At the MACE-MPA-0 (machine-learned potential) level, Pd₆Cu₂Ge (P-62m) shows a lowest zone-center optical phonon frequency (negative if imaginary) of 70.80 cm^-1. At the r2SCAN meta-GGA level, WV₂O₆ (100) (P4₂/mnm) (4.6 Å thick film) shows an ionization potential (IP) of 5.56 eV.